Simulation summary

compound	space group	functional	remark	enthalpy of mixing ΔH_mix from the Cm end members In2Ga4Te5Se and In2Al4Te5Se [meV/atom]
In2Al2Ga2Te5Se	#8	DFT-LDA	doubtful: it includes the strain energy of another functional's geometry	1.060